First-principles data

## gaseous Si(OEt)2, name: diethoxosilicon
binary-encounter-Bethe (BEB) theory on Hartree-Fock orbitals with an ωB97M-V threshold results
remark: not checked against measurements
total EI cross section (70 eV): 16.1 Å²
total EI cross section (100 eV): 15.9 Å²
total EI cross section (200 eV): 12.9 Å²
total EI cross section (500 eV): 7.66 Å²
total EI cross section (1000 eV): 4.66 Å²